Simulation summary

Crystal, Theory, Remark, Sheet concentration N_s [10¹²/cm²], Average barrier height [eV], Smallest buckling of any nitride plane [angstrom], Electron gas depth [angstrom], Subband spacing [eV]
TiC/AlN (12 ML)/GaN at a strain of +0% with In in channel plane 2, LDA, planes in order from the GaN, 21.7, 2.22, 0.55, 3.46, 0.840
"MoN on nitride planes Al·Al·Ga·Al·Ga·Al·Ga·Al·Ga·Al on GaN at −2% strain, Al in channel plane 6", LDA, planes in order from the GaN, 4.80, 1.24, 0.57, 21.1, 0.294
NbN/AlN (11 ML)/GaN at +0% strain with In in plane 3 of the channel, PBE, planes in order from the GaN, 31.0, 1.59, 0.57, 5.76, 0.975
HfN/AlN/GaN structure under +0% strain with a 13-monolayer AlN barrier and In in channel plane 4, LDA, planes in order from the GaN, 53.3, 1.20, 0.53, 7.08, 0.959
"TiN on ten monolayers of aluminum nitride on GaN strained by −1.1%, with indium in plane 2 of the channel", PBE, planes in order from the GaN, 25.5, 1.77, 0.59, 3.77, 0.935
"NbC on nitride planes Al·Al·Al·Al·Al·Al·Al·Al·Al·Al·Al·Al on GaN at −2.4% strain, In in channel plane 3", PBE, planes in order from the GaN, 21.8, 2.12, 0.61, 5.96, 1.17
TaC/AlN (11 ML)/GaN at −2.4% strain with In in plane 3 of the channel, PBE, planes in order from the GaN, 19.9, 2.14, 0.61, 5.98, 1.16
"Sc on nitride planes Al·Al·Al·Al·Al·Al·Al·Al·Al·Al·Ga·Ga on GaN at −2% strain, In in channel plane 3", PBE, planes in order from the GaN, 21.8, 1.91, 0.61, 5.97, 1.14